First-principles data

HSE06-D3(BJ)//r²SCAN+rVV10 predicts that the reaction [C5H7O2]* + Mo(NtBu)2(NMe2)2 → NMe2* + [C5H7O2]Mo(NtBu)2(NMe2) (Mo(NtBu)2(NMe2)2 = bis(tert-butylimido)bis(dimethylamido)molybdenum) at a full inhibitor layer of acetylacetone (enol) (bound by Hacac + OH* → C5H7O2* + H2O; 3.6 per nm²) on amorphous Al2O3 with 7.2 OH/nm² (1.11 nm² cell) (remark: not checked against measurements; a lower path may exist; from a constrained structure, not a true saddle; one patch of a glass that a learned potential made; the slab has a lower form) has a ΔE‡ relative to the separated reactants of 5.72 eV. r²SCAN+rVV10 predicts that the reaction CoCp2 → Co(C5H5)* + C5H5* (CoCp2 = bis(cyclopentadienyl)cobalt) at a full inhibitor layer of butanethiol (bound by BuSH → C4H9S* + ½ H2; 6.1 per nm²), less one molecule per cell, on clean Cu(111) (1.48 nm² cell) (remark: not checked against measurements; a surface atom is drawn up, over an unknown barrier; from a constrained structure, not a true saddle) has a ΔE‡ relative to the separated reactants of 3.24 eV, an activation energy Ea referenced to the adsorbed state of 3.86 eV and a transition-state energy difference between the inhibited and uninhibited surfaces (inhibited − uninhibited, each at its best site) of 3.09 eV. r²SCAN+rVV10 gives the reaction [C2H5O]* + HfCl4 → Cl* + [C2H5O]HfCl3 at a full inhibitor layer of ethanol (bound by EtOH → C2H5O* + H*; 5.1 per nm²) on bare C54-TiSi2(001) (1.57 nm² cell) (remark: not checked against measurements; the slab has a lower form) a ΔE‡ relative to the separated reactants of 0.30 eV, an activation energy Ea referenced to the adsorbed state of 0.65 eV, an adsorbed-product state energy with respect to the isolated reactants of 0.26 eV and an overall reaction energy, separated reactants to separated products of 0.25 eV. r²SCAN+rVV10 predicts that the reaction O-H* + MoO2Cl2 → O-MoO2Cl* + HCl at a full inhibitor layer of butylphosphonic acid (bound by BuPO3H2 + OH* → PC4H10O3* + H2O; 4.5 per nm²), less one molecule per cell, on hydroxylated monoclinic ZrO2(-111) facet bearing 4.5 bridging OH groups per square nanometer (1.33 nm² cell) (remark: not checked against measurements; from a constrained structure, not a true saddle; the reference layer relaxed to a lower form) has a ΔE‡ relative to the separated reactants of 0.17 eV, an activation energy Ea referenced to the adsorbed state of 1.19 eV and a transition-state energy difference between the inhibited and uninhibited surfaces (inhibited − uninhibited, each at its best site) of 2.34 eV. optB88-vdW//r²SCAN+rVV10 predicts that the reaction O-H* + Hf(NMe2)4 → O-Hf(NMe2)3* + HNMe2 (Hf(NMe2)4 = tetrakis(dimethylamido)hafnium) at a full inhibitor layer of (dimethylamino)trimethylsilane (bound by SiMe3(NMe2) + H* → SiC3H9* + C2H7N; 2.7 per nm²) on amorphous WO3 with 4.1 OH per nm² (a model of tungsten's native oxide) (1.46 nm² cell) (remark: not checked against measurements; a surface atom is drawn up, over an unknown barrier; from a constrained structure, not a true saddle; one patch of a glass that a learned potential made; the true top may be higher) has a ΔE‡ relative to the separated reactants of 2.26 eV, an activation energy Ea referenced to the adsorbed state of 3.18 eV and a transition-state energy difference between the inhibited and uninhibited surfaces (inhibited − uninhibited, each at its best site) of 3.72 eV. rev-vdW-DF2//r²SCAN+rVV10 gives the reaction [C5H7O2]* + MoOF4 → F* + [C5H7O2]MoOF3* at a full inhibitor layer of acetylacetone (enol) (bound by Hacac → C5H7O2* + ½ H2; 2.7 per nm²) on clean W(110) (1.48 nm² cell) (remark: not checked against measurements; an unconfirmed saddle) a ΔE‡ relative to the separated reactants of 0.09 eV. optB88-vdW//r²SCAN+rVV10 predicts that the reaction N-H* + Hf(NMe2)4 → N-Hf(NMe2)3* + HNMe2 (Hf(NMe2)4 = tetrakis(dimethylamido)hafnium) at a full inhibitor layer of trichloro(propyl)silane (bound by Si(nPr)Cl3 + H* → SiC3H7Cl2* + HCl; 2.6 per nm²) on amorphous Si3N4 surface with 4.3 NH2 nm⁻² and 4.3 NH nm⁻² (1.16 nm² cell) (remark: not checked against measurements; an unconfirmed saddle; its edge-sharing tetrahedra may be unusually reactive; one patch of a glass that a learned potential made; the slab has a lower form) has a ΔE‡ relative to the separated reactants of 1.47 eV, an activation energy Ea referenced to the adsorbed state of 2.56 eV and a transition-state energy difference between the inhibited and uninhibited surfaces (inhibited − uninhibited, each at its best site) of 2.41 eV. rev-vdW-DF2//r²SCAN+rVV10 gives the reaction [C6H5N]H* + AlEt3 → [C6H5N]AlEt2* + C2H6 (AlEt3 = triethylaluminium) at a full inhibitor layer of aniline (bound by aniline → C6H6N* + ½ H2; 1.9 per nm²) on clean Ru(0001) (1.57 nm² cell) (remark: not checked against measurements; a higher saddle may lie on the way) a ΔE‡ relative to the separated reactants of -0.53 eV and an activation energy Ea referenced to the adsorbed state of 1.06 eV. HSE06-D3(BJ)//r²SCAN+rVV10 predicts that the reaction [C4H9S]* + HfCl4 → Cl* + [C4H9S]HfCl3 at a full inhibitor layer of butanethiol (bound by BuSH + OH* → C4H9S* + H2O; 3.1 per nm²) on amorphous Ta2O5 with 4.7 OH/nm² (1.27 nm² cell) (remark: not checked against measurements; a lower path may exist; from a constrained structure, not a true saddle; one patch of a glass that a learned potential made; the products lie above the transition state; the slab has a lower form; the top may be a constrained point on the way into the layer) has a ΔE‡ relative to the separated reactants of -0.48 eV. optB88-vdW//r²SCAN+rVV10 gives the reaction [C2H3O2]* + HfCp2Cl2 → Cl* + [C2H3O2]Hf(C5H5)2Cl* (HfCp2Cl2 = dichlorobis(cyclopentadienyl)hafnium) at a full inhibitor layer of acetic acid (bound by AcOH + OH* → C2H3O2* + H2O; 6.7 per nm²), less one molecule per cell, on amorphous HfO2 with 6.7 OH per nm² (1.19 nm² cell) (remark: not checked against measurements; an unconfirmed saddle; one patch of a glass that a learned potential made) a ΔE‡ relative to the separated reactants of 0.35 eV and an activation energy Ea referenced to the adsorbed state of 1.32 eV. HSE06-D3(BJ)//r²SCAN+rVV10 gives the etch step (*Ge)(*Si)SiCl2 + Cl(g) → (*Si)SiCl3 + *Ge• (Cl• breaking the Si-Ge back bond, from the Si side; once the site has reacted with 1 Cl2) on Si0.5Ge0.5(100)-(2×1) with one Cl per dimer atom (1.22 nm² cell) (remark: this method missed its lab check on barriers; includes the strain of a crowded layer; its electronic state is in doubt; one random arrangement of the alloy; semilocal DFT tends to lower or remove radicals' barriers; the saddle covers only a later part of the step; without the halogen atom's spin-orbit coupling) a saddle-point energy relative to the separated reactants of -1.35 eV. HSE06-D3(BJ)//r²SCAN+rVV10 gives the reaction Mo(cht)(CO)3 → Mo(cht)(CO)2* + CO (Mo(cht)(CO)3 = tricarbonyl(cycloheptatriene)molybdenum) at a full inhibitor layer of acetic acid (bound by AcOH + OH* → C2H3O2* + H2O; 3.4 per nm²) on amorphous SiO2 with 4.1 OH/nm² (1.45 nm² cell) (remark: not checked against measurements; a spectator ligand has slipped on or left its metal; a structure isn't fully relaxed; from a constrained structure, not a true saddle; one patch of a glass that a learned potential made; the slab has a lower form) a ΔE‡ relative to the separated reactants of 1.53 eV, an activation energy Ea referenced to the adsorbed state of 2.31 eV and a transition-state energy difference between the inhibited and uninhibited surfaces (inhibited − uninhibited, each at its best site) of 0.96 eV.